Computed values

- BaBi2Ru8O24 (space group R-3): r2SCAN+rVV10 net magnetization 0.00 Bohr magnetons per atom
- orthorhombic Zr2KSe3S (space group Cmcm, No. 63): r2SCAN+rVV10 net magnetization 0.07 Bohr magnetons per atom
- monoclinic Bi4TiBa4 (space group C2/c, No. 15): r2SCAN+rVV10 net magnetization 0.00 Bohr magnetons per atom
- NaTaTe2 (space group P63/mmc): DFT (r2SCAN) net magnetization 0.00 Bohr magnetons per atom
- Pt2Ga3Al (space group Pn-3m): DFT (r2SCAN) net magnetization 0.00 Bohr magnetons per atom
- trigonal Cs5F4 (space group P-3m1, No. 164): DFT (r2SCAN) net magnetization 0.00 Bohr magnetons per atom
- monoclinic GaIn6GdSe20 (space group P2, No. 3): r2SCAN+rVV10 net magnetization 0.00 Bohr magnetons per atom
- tetragonal Nb4TaBaRbO9 (space group P4mm, No. 99): DFT (r2SCAN) net magnetization 0.00 Bohr magnetons per atom